Calculated properties

Within GGA-PBEsol, the Sc_Hf defect in a Mo(110)/monoclinic HfO2(010)/Mo(110) capacitor (O excess of 5.6 nm⁻²) (3.2 Å from the electrode's outer plane at interface 1, in the monoclinic HfO2, at a site bonded to 7 O, 9.4×10¹³ per cm²) (remark: one site in one model; another form of the defect shifts it differently; only its sign was checked against measurements) is found to have a change in the barrier to electrons at the gate electrode (positive when the effective work function goes up) of 0.18 eV. Within LAK, an O vacancy in a stack of monoclinic HfO2(001) sandwiched between Ti3AlC(001) electrodes (4.1 Å from the electrode's outer plane at interface 1, in the monoclinic HfO2, at a site bonded to 4 Hf, 7.5×10¹³ per cm²) (remark: one site in one model; only its sign was checked against measurements) is found to have a change in the barrier to electrons at the gate electrode (positive when the effective work function goes up) of 0.01 eV. Within LAK, Y at Hf's lattice site in an m-HfO2(010) stack between TiN(001) electrodes, excess O 3.7 nm⁻² (2.8 Å from the electrode's outer plane at interface 1, at a site bonded to 6 O, 9.4×10¹³ per cm²) (remark: one site in one model; only its sign was checked against measurements) is found to have a change in the barrier to electrons at the gate electrode (positive when the effective work function goes up) of 0.23 eV. substitutional Cl_O in the a-ZrO2-based stack between TiN(001) electrodes, O excess 5.2 nm⁻² (2.1 Å from the electrode's outer plane at interface 1, at a site bonded to 1 Ti + 2 Zr, 8.6×10¹³ per cm²) was studied in LAK (remark: one site in one model; includes a wider rearrangement of the stack; another form of the defect shifts it differently; only its sign was checked against measurements), where its change in the barrier to electrons at the gate electrode (positive when the effective work function goes up) equals -0.34 eV.